Simulation summary

| Formula | Case | Method | Remark | Result |
|---|---|---|---|---|
| polar orthorhombic (Pca21) ZrO2 with Ce on 6.25% of the cation sites | Zr30Ce2O64 SQS (one configuration), (001) film, in-plane strain -3% biaxial, single domain, long axis labelled 1, polarization axis labelled 3 with its sense taken from the fluorite parent | GGA-PBEsol | not checked against measurements; functionals disagree widely | substrate-clamped piezoelectric constant d33,f in the out-of-plane direction -1.63 pm/V |
| B-doped wurtzite AlN with B on 8.33% of cation sites | (0001) film, ε_xx = ε_yy = 0%, single SQS cell (Al44B4N48), single ferroelectric domain | r2SCAN+rVV10 | this method missed its lab check | substrate-clamped piezoelectric constant d33,f in the out-of-plane direction 3.51 pm/V |
| polar Pca2₁ phase of ZrO2 with 6.25 cat.% Al and compensating vacancies on 1.56% of O sites | Zr30Al2O63 SQS (one configuration), (111) film, in-plane strain +1% biaxial, single domain, long axis labelled 1, polarization axis labelled 3 with its sense taken from the fluorite parent | r2SCAN+rVV10 | not checked against measurements | substrate-clamped piezoelectric constant d33,f in the out-of-plane direction -0.70 pm/V |
| polar orthorhombic (Pca21) HfO2 with Si on 6.25% of the cation sites, with the dopants filling adjacent cation planes in turn, normal to the polar phase's b axis | stress-free, Hf30Si2O64 cell, single domain, axis 1 the long one and 3 along the polarization as counted from fluorite | r²SCAN | not checked against measurements; the polar phase is strongly distorted; linear only in small strains | d33,f piezo coefficient of a clamped thin film (c-axis direction) -3.02 pm/V |
| polar Pca2₁ phase of Hf0.5Zr0.5O2 with 3.12 cat.% Be and compensating vacancies on 1.56% of O sites | Zr16Hf15BeO63 SQS (one configuration), (001) film, in-plane strain +2% biaxial, single domain, long axis labelled 1, polarization axis labelled 3 with its sense taken from the fluorite parent | GGA-PBEsol | not checked against measurements | substrate-clamped piezoelectric constant d33,f in the out-of-plane direction -5.64 pm/V |
| HfO2 in the polar orthorhombic Pca2_1 phase | (011) film, 0% biaxial strain, single domain, axis 1 = long axis, axis 3 ∥ P (fluorite reference) | GGA-PBEsol | not checked against measurements | substrate-clamped piezoelectric constant d33,f in the out-of-plane direction -1.33 pm/V |
| polar Pca2₁ phase of HfO2 with 6.25 cat.% Gd and compensating vacancies on 1.56% of O sites | Hf30Gd2O63 SQS (one configuration), (111) film, in-plane strain -3% biaxial, single domain, long axis labelled 1, polarization axis labelled 3 with its sense taken from the fluorite parent | r2SCAN+rVV10 | not checked against measurements | substrate-clamped piezoelectric constant d33,f in the out-of-plane direction -4.36 pm/V |
| polar Pca2₁ phase of Hf0.5Zr0.5O2 with 12.5 cat.% Al and compensating vacancies on 3.12% of O sites | Hf14Zr14Al4O62 SQS (one configuration), (001) film, in-plane strain 0% biaxial, single domain, long axis labelled 1, polarization axis labelled 3 with its sense taken from the fluorite parent | r2SCAN+rVV10 | not checked against measurements; a more distorted form of the stress-free polar phase is lower; linear only in small strains | substrate-clamped piezoelectric constant d33,f in the out-of-plane direction -15.16 pm/V |